## TaNbN2 (Fdd2)
LDA results
density of states within about 0.4 eV of the Fermi level: 0.099 states/eV per atom

## HfTa2Nb2C5 (P1), Cm order
PBEsol results
density of states within about 0.4 eV of the Fermi level: 0.314 states/eV per atom

## MgCoO2 (Pmmm), -1% biaxial strain in the (100) plane
LDA results
remark: doubtful
density of states within about 0.4 eV of the Fermi level: 0.780 states/eV per atom

## thiospinel Co3S4
r2SCAN results
density of states within about 0.4 eV of the Fermi level: 0.620 states/eV per atom